Calculated properties

[r2SCAN-D4//ωB97X-D3(BJ)] gas-phase dissociative ionization e⁻ + ZrCpF2 → ZrF2 + Cp⁺ + 2 e⁻ (remark: not checked against measurements; a ground state's spin is unsure): reaction threshold energy from thermochemistry at 0 K = 12.66 eV